DFT results

Task: estimate the hybrid DFT (HSE06) result for orthorhombic Mg$_3$S$_2$Se (space group Immm).
Answer: calculated lowest direct bandgap 3.229 eV

Q: What does hybrid DFT (HSE06) give for a neutral Sr vacancy (site 2 of 2) in rhombohedral InTlSr$_2$I$_6$ (space group R3) (30-atom cell)?
A: The calculated max. energy gap near E$_F$ is 2.294 eV and the calculated occupied-unoccupied gap is 0.667 eV.

Q: What does DFT (r2SCAN) give for an Ir substitutional on Si in hexagonal YSi$_2$ (2.08% Ir)?
A: The cell length a is 4.064 Å, the c is 4.006 Å, the mean distance between the dopant and its 3 nearest neighbours is 2.298 Å and the volumetric strain based on volume per atom is -0.223 %.

Q: What does DFT (PBEsol) give for orthorhombic Ga$_6$Ti$_5$Hf(001) surface (space group Immm) (11.9 Å film)?
A: The electron work function is 4.08 eV.

Q: What does DFT (LDA) give for a neutral Te antisite on the Sb site in a sheet of BiSnSbTe$_4$ (28-atom cell, from the pure elements) (remark: doubtful: it includes the strain energy of another functional's geometry)?
A: The energy of formation is 1.12 eV.

Task: estimate the MACE-MPA-0+D3(BJ) (machine-learned potential) result for monoclinic In$_4$Au$_4$TeSe$_7$ (space group Pm).
Answer: atomic volume 28.8 Å3/atom

Q: What does HSE03 give for orthorhombic AuLa$_2$(001) surface (space group Pnma) (14.1 Å film) (remark: doubtful: it includes the strain energy of another functional's geometry)?
A: The specific surface energy is 0.81 J/m².

Q: What does SevenNet-0 (machine-learned potential) give for TaNbW2Ru4Co8 (space group I4mm)?
A: The atomic volume is 13.0 Å3/atom.

Task: estimate the r²SCAN+SOC result for monoclinic Ti$_5$ZrC$_6$(010) surface (space group C2/m) (4.6 Å film).
Answer: DOS within ~0.2 eV of E$_F$ 0.524 states/eV per atom

Task: estimate the DFT (r2SCAN) result for Co substituting for Pd in delta-Pd2Al3 (space group P-3m1) (1 in 18).
Answer: substitution energy 1.00 eV

Q: What does HISS give for rhombohedral Pd$_4$HfSc$_3$(11$\bar{2}$0) surface (space group R$\bar{3}$m) (11.6 Å film) (remark: doubtful: it includes the strain energy of another functional's geometry)?
A: The specific surface energy is 1.35 J/m².

Q: What does MACE-MPA-0 (machine-learned potential) give for cubic Co$_2$TiSc (space group Fm$\bar{3}$m)?
A: The heat of formation is -0.35 eV/atom.

Q: What does DFT (r2SCAN) give for the (100) surface of Ba3IrO7 (space group P4/mbm) (3.9 Å film) (remark: doubtful)?
A: The magnetic moment is 0.09 Bohr magnetons per atom.

Q: What does PBEsol+U give for neutral interstitial Cu in cubic LuF$_3$ (space group Pm$\bar{3}$m) (32-atom cell) (remark: doubtful: differences from other cells or methods may come from unequal k-meshes, smearings or other settings)?
A: The max. atomic spin moment m$_s$ is 0.581 μB.

Q: What does DFT (PBEsol) give for a neutral Al vacancy in orthorhombic ordered Sc$_{0.5}$Al$_{0.5}$N (space group Pmc2$_1$) (32-atom cell)?
A: The net spin magnetisation per cell is 1 μB and the max. atomic spin moment m$_s$ is 0.247 μB.

Q: What does hybrid DFT (HSE06) give for monoclinic TiGeO$_4$(100) surface (space group C2/m) (9.3 Å film)?
A: The IP is 7.24 eV.